Computed values

C2H3AuClN (P2_1/m, #11), at 2 GPa by M08-SO → calculated band gap 6.3 eV
Bi2 Cu1 Fe1 O6 (R3, #146) by PET-OMat-S (machine-learned potential) (remark: not the ground state) → shear modulus (Hill average) 50.85 GPa, Young's modulus (Hill average) 131.4 GPa, elastic constant C11 205.9 GPa, elastic constant C12 109.0 GPa, elastic constant C13 52.58 GPa, elastic constant C33 143.6 GPa
Cd1 F1 H1 O1 (Pmn2_1, #31) by SCAN0 → calculated band gap 4.7 eV
ScTi2NiO6 (R3) by r2SCAN → formation energy -3.0 eV per atom